Computed values

We ran transition-state theory on r2SCAN+rVV10 on the reaction O-[C3H9Si]* + ZnEt2 → O-ZnEt* + [C3H9Si]Et (ZnEt2 = diethylzinc) at a full inhibitor layer of (dimethylamino)trimethylsilane (bound by SiMe3(NMe2) + H* → SiC3H9* + C2H7N; 2.5 per nm²), less one molecule per cell, on amorphous HfO2 with 6.7 OH per nm² (1.19 nm² cell, gas at 10 Pa) (remark: not checked against measurements; one patch of a glass that a learned potential made; with estimated vibrations) and found that its log10 of the prefactor of the reaction from the adsorbed state in s⁻¹ (250 °C) is 13.2 and its log10 of the rate constant of the reaction from the adsorbed state in s⁻¹ (250 °C) is -6.9. We ran transition-state theory on r2SCAN+rVV10 on the reaction O-H* + Mo(C6H6)2 → O-Mo(C6H6)(C6H6·H)* on O-covered TiN(111) (1 ML O in the sites the next N layer would occupy), 1/3 of the O carrying H (0.93 nm² cell, gas at 10 Pa) (remark: this method missed its lab check on sticking probabilities; a lower path may exist; the path was followed in a higher electronic state; with estimated vibrations) and found that its log10 of the prefactor of the reaction from the adsorbed state in s⁻¹ (250 °C) is 13.5 and its log10 of the rate constant of the reaction from the adsorbed state in s⁻¹ (250 °C) is -4.6. We ran transition-state theory on r2SCAN+rVV10 on the reaction Zr(NMe2)4 → C8H23N4Zr* + H* (by C-H scission; Zr(NMe2)4 = tetrakis(dimethylamido)zirconium) at a full inhibitor layer of aniline (bound by aniline → C6H6N* + ½ H2; 2.7 per nm²) on bare W(110) (1.48 nm² cell, gas at 10 Pa) (remark: not checked against measurements; an unconfirmed saddle; with estimated vibrations) and found that its log10 of the prefactor of the reaction from the adsorbed state in s⁻¹ (250 °C) is 8.0 and its log10 of the rate constant of the reaction from the adsorbed state in s⁻¹ (250 °C) is -0.9. We ran transition-state theory on r2SCAN+rVV10 on the reaction [C4H9S]* + HfI4 → I* + [C4H9S]HfI3 at a full inhibitor layer of butanethiol (bound by BuSH → C4H9S* + ½ H2; 6.1 per nm²), less one molecule per cell, on Cu(111) (clean surface) (1.48 nm² cell, gas at 10 Pa) (remark: not checked against measurements; from a constrained structure, not a true saddle; with estimated vibrations) and found that its log10 of the prefactor of the reaction from the adsorbed state in s⁻¹ (250 °C) is 12.7, its log10 of the rate constant of the reaction from the adsorbed state in s⁻¹ (250 °C) is -0.4 and its log10 of the reaction probability per collision (250 °C) is -12.9. We ran transition-state theory on r2SCAN+rVV10 on the reaction [C6H6N]* + Hf(NMe2)4 → NMe2* + [C6H6N]Hf(NMe2)3* (Hf(NMe2)4 = tetrakis(dimethylamido)hafnium) at a full inhibitor layer of aniline (bound by aniline → C6H6N* + ½ H2; 3.9 per nm²), less one molecule per cell, on bare TaN(100), cubic phase, distorted (1.54 nm² cell, gas at 10 Pa) (remark: not checked against measurements; an upper limit; from a constrained structure, not a true saddle; its electronic state is in doubt; the ideal slab's distortion is peculiar to this cell; the true top may be higher; with estimated vibrations) and found that its log10 of the prefactor of the reaction from the adsorbed state in s⁻¹ (250 °C) is 6.6 and its log10 of the rate constant of the reaction from the adsorbed state in s⁻¹ (250 °C) is -19.8. We ran transition-state theory on r2SCAN+rVV10 on the reaction O-[C3H9Si]* + TiBr4 → O-TiBr3* + [C3H9Si]Br at a full inhibitor layer of (dimethylamino)trimethylsilane (bound by SiMe3(NMe2) + H* → SiC3H9* + C2H7N; 2.8 per nm²), less one molecule per cell, on amorphous SiO$_{2}$ surface with an OH density of 4.1 nm⁻² (1.45 nm² cell, gas at 10 Pa) (remark: not checked against measurements; one patch of a glass that a learned potential made; the slab has a lower form; with estimated vibrations) and found that its log10 of the prefactor of the reaction from the adsorbed state in s⁻¹ (400 °C) is 12.8 and its log10 of the rate constant of the reaction from the adsorbed state in s⁻¹ (400 °C) is -1.1. When the reaction [C6H5S]* + Ru(tmm)(CO)3 → [C6H5S]Ru(tmm)(CO)2* + CO (Ru(tmm)(CO)3 = tricarbonyl(trimethylenemethane)ruthenium) at a full inhibitor layer of benzenethiol (bound by PhSH → C6H5S* + ½ H2; 1.9 per nm²) on Ru(0001) (clean surface) (1.57 nm² cell, gas at 10 Pa) is calculated with transition-state theory on r2SCAN+rVV10 (remark: not checked against measurements; from a constrained structure, not a true saddle; with estimated vibrations), the log10 of the prefactor of the reaction from the adsorbed state in s⁻¹ (250 °C) is 12.5 and the log10 of the rate constant of the reaction from the adsorbed state in s⁻¹ (250 °C) is 2.4. When the reaction Si-H* + HfCp(NMe2)3 → Si-NMe2* + HfH(C5H5)(NMe2)2 (HfCp(NMe2)3 = (cyclopentadienyl)tris(dimethylamido)hafnium) on β-Si3N4(0001) with 6.0 Si-H and 6.0 NH per nm² (1.50 nm² cell, gas at 10 Pa) is calculated with transition-state theory on r2SCAN+rVV10 (remark: this method missed its lab check on sticking probabilities; with estimated vibrations), the log10 of the prefactor of the reaction from the adsorbed state in s⁻¹ (250 °C) is 9.0 and the log10 of the rate constant of the reaction from the adsorbed state in s⁻¹ (250 °C) is -7.0.